Calculated properties

diamond cubic silicon, substitutional zinc next to substitutional zinc, charge +1, spin 1/2, about C2h symmetry, nucleus: Si with 4 Si at 2.35 to 2.36 Å, 3.79 Å from the atom with the most spin, mean of 4 alike by DD-PBE0 on HSE06 geometries (remark: probably depends on the cell's size; sensitive to the k-mesh) → net spin within the atom's Voronoi cell 0.017 electrons